Simulation summary

IrNiGe2 [P2_1/m] was studied in DFT-HSE06, where its enthalpy of formation equals -0.3 eV per atom.
Within DD-r2SCANH, SnGaKS4 [I-4] is found to have a calculated E_g^dir of 4.253 eV. Experiment gives SnGaKS4 (cubic, Pa-3) a band gap of 2.1 eV.
Within r2SCAN+rVV10, B11 TiAu [P4/nmm] (-3% biaxial strain in the (110) plane) is found to have a DOS within ~0.2 eV of E_F of 0.490 states/eV per atom and an average band velocity magnitude at E_F of 4.245 10⁵ m/s.
Ir2Mo5VZr4 [Amm2] ([100], [001] shear strain component = +2.4%) was studied in DFT-PBEsol, where its calculated electronic band gap equals 0.0 eV.
Within LAK, AgBaAsO4 [P-42c] is found to have an enthalpy of formation of -1.8 eV per atom.
Mg3Hg3Se4Te2 [P3m1] was studied in r2SCAN0, where its calculated E_g^dir equals 1.222 eV.
Nb4Ta3C2N5 [R3m] (P = 8 GPa) was studied in DFT-r2SCAN, where its length of lattice vector a equals 3.115 Å, its c equals 53.28 Å, its density equals 11.22 g cm⁻³, its average nearest-neighbor distance equals 2.172 Å, its shortest Nb–neighbor distance in the first coordination shell equals 2.162 Å and its distance from Nb to its farthest first-shell neighbor equals 2.309 Å.
Within DFT-HSE06, SnIn2Rh6Ti3 [Immm] is found to have a calculated electronic band gap of 0.0 eV.
Within DFT-PBEsol, Ni2GdP2 [I4/mmm] (uniaxially strained by +0.8% along [100]) is found to have a cell volume per atom of 14 Å³ per atom.
ordered Sn0.4Si0.2Ge0.4 [R3m] was studied in DFT-r2SCAN, where its length of lattice vector a equals 4.229 Å, its c equals 52.23 Å, its density equals 5.059 g cm⁻³ and its average nearest-neighbor distance equals 2.540 Å.
Within rSCAN, AlZn2LiSe4 [I-4] (lattice fixed to that of LiCd2AlSe4) is found to have a m_h* (harmonic average over directions) of 0.498 m_e.
Within DFT-r2SCAN, CoV2 [I4/mcm] (lattice fixed to that of Nb2Co) is found to have a DOS within ~0.2 eV of E_F of 1.488 states/eV per atom.